Computed values

[PBEsol] hexagonal tantalum disilicide (P6222, No. 180), randomly distributed substitutional Ta on Si sites, 5% of Si sites, equivalent to 3.2 per 100 total lattice sites: typical nearest-neighbor distance d(Ta–Ta) = 3.15 Å, typical distance d(Ta–Si) to the closest Si atom = 2.60 Å, typical nearest-neighbor distance d(Si–Si) = 2.56 Å